DFT (PBE) run on AuB3O6 (C2), on the lattice of LaB3O6 (remark: without LO-TO splitting) finished: highest phonon wavenumber at q = 0 (without LO–TO splitting) = 1343 cm⁻¹
MACE-MPA-0 (machine-learned potential) run on Cl2 Co1, atomically thin sheet, +2% uniaxial strain in its plane, at right angles to a shortest lattice vector (remark: without LO-TO splitting) finished: highest phonon wavenumber at q = 0 (without LO–TO splitting) = 216 cm⁻¹
DFT (PBEsol) run on Pd1 Pt1 Si2 (P2_1/m, monoclinic), -3% biaxial strain in the (010) plane (remark: without LO-TO splitting) finished: highest phonon wavenumber at q = 0 (without LO–TO splitting) = 404 cm⁻¹
PET-OMat-S (machine-learned potential) run on O6 W1 Yb1 Zr1 (P4mm, tetragonal) (remark: without LO-TO splitting) finished: highest phonon wavenumber at q = 0 (without LO–TO splitting) = 872 cm⁻¹
PET-OMat-S (machine-learned potential) run on ordered Sn0.5Ge0.25Si0.25 (Cm, monoclinic) (remark: without LO-TO splitting) finished: highest phonon wavenumber at q = 0 (without LO–TO splitting) = 426 cm⁻¹
DFT (PBE) run on D022 ZrAl3 (remark: without LO-TO splitting) finished: highest phonon wavenumber at q = 0 (without LO–TO splitting) = 332 cm⁻¹
DFT (PBEsol) run on Bi1 Cd1 K1 (P4/nmm, tetragonal), on the lattice of KMgBi (remark: without LO-TO splitting) finished: highest phonon wavenumber at q = 0 (without LO–TO splitting) = 131 cm⁻¹
DFT-LDA run on B1 Sb1, atomically thin sheet (remark: without LO-TO splitting) finished: highest phonon wavenumber at q = 0 (without LO–TO splitting) = 734 cm⁻¹